Calculated properties

Au(111) [Fm$\bar{3}$m]/TiO$_2$(101) [I4$_1$/amd] Schottky contact, coincidence cell 2 by r2SCAN+rVV10 with HSE06 band edges (remark: this method failed a lab check: a barrier's change between two metals on one substrate) => electron barrier 0.297 eV, hole barrier 3.30 eV [experiment: Au on TiO2: Schottky barrier for electrons = 1 eV (film, approximate, air pressure lowered to 40 mbar, current-voltage)]
interface of AlAs$_{0.25}$P$_{0.75}$ with Al$_{0.75}$Ga$_{0.25}$As$_{0.5}$P$_{0.5}$ on GaAs(001) by HSE06 + spin-orbit coupling => electron barrier from the first layer into the second 0.243 eV, hole barrier from the first layer into the second -0.214 eV, computed first layer's gap 1.87 eV, computed second layer's gap 1.90 eV
Fm-3m Al(100) on Ibam SiS2(010) by r2SCAN+rVV10 with HSE06 band edges (remark: this method failed a lab check: a barrier's change between two metals on one substrate) => electron barrier 1.10 eV, hole barrier 2.78 eV
NiAs(10$\bar{1}$0) [P6$_3$/mmc] on top of YN(100) [Fm$\bar{3}$m] by r2SCAN+rVV10 => shortest distance across 1.92 Å, interface dipole 2.12 eV